Computed values

Task: estimate the r2SCAN+rVV10 result for a surface Si atom (bonded to H and 3 O; level with the surface's top heavy atom; one of 4 alike) of α-cristobalite SiO2(101) with 4.9 Si-H per nm².
Answer: bond length Si-H 1.47 Å and bond length Si-O 1.62 Å

Q: What does rev-vdW-DF2 give for HI adsorbed on RhAl(110) exposing both Al and Rh atoms (remark: some starts fell apart, so it may be short-lived)?
A: The shortest bond from adsorbate I to surface Rh is 2.72 Å and the I-H bond length within the adsorbate is 1.66 Å.

Q: What does r2SCAN with semicore states give for a Zn atom (bonded to 4 O at 1.91 to 2.10 Å) in amorphous 5:1:3 indium-gallium-zinc oxide (undefected host, quenched structure no. 3) (remark: such values missed their lab check; a learned potential made the glass)?
A: The quadrupole coupling C_Q of ⁶⁷Zn is 36.7 MHz.

Task: estimate the r2SCAN with semicore states result for an In atom (bonded to 6 O at 2.07 to 2.27 Å) in a-In-Zn-O (cation ratio In:Zn = 5:1) (undefected host, quenched structure no. 2) (remark: such values missed their lab check, which had only other elements; a learned potential made the glass).
Answer: quadrupole coupling C_Q of ¹¹⁵In -214 MHz

Task: estimate the DFT-r2SCAN result for interstitial H next to interstitial O in monoclinic HfO2 (space group P21/c) (charge +1, at a 3-fold site of O, C1 symmetry, local vibrational mode: the 4th highest of 4, a bend or wag of H across its bond to O) (remark: may lie within the host's longitudinal optical band).
Answer: share of the mode's kinetic energy (on the defect's H) 0.81 and share of the mode's kinetic energy (on an O 0.97 Å from the defect's H) 0.05

Q: What does HISS give for defect complex of an oxygen vacancy and an added nitrogen atom near the a-HfO2/a-InGaZn4O7 heterointerface (within non-crystalline InGaZn4O7, 0.6 Å from interface no. 1) (remark: one site in one model; shallow levels aren't counted; its depth differs with its charge)?
A: The stable charge with the Fermi level at the VBM of amorphous InGaZn4O7 is 2 e and the stable charge with the Fermi level at the CBM of amorphous InGaZn4O7 is -1 e.

Q: What does PBEsol on HSE06 geometries give for a N substitutional paired with a Sn substitutional (N_{Si}–Sn_{Si}) in Si (silicon) (charge 0, spin 1/2, about C3v symmetry, nucleus: Si with 3 Si at 2.33 to 2.34 Å and 1 Sn at 2.54 Å, 2.54 Å from the atom with the most spin, mean of 3 alike)?
A: The net spin on the atom (in its Voronoi cell) is 0.037 electrons.

Task: estimate the r2SCAN-D4//ωB97X-D3(BJ) result for bond scission in a free ReO(OH) molecule to form ReO and OH (remark: not checked against measurements; a ground state's spin is unsure; lacks the spin-orbit correction).
Answer: bond dissociation energy at 0 K 5.18 eV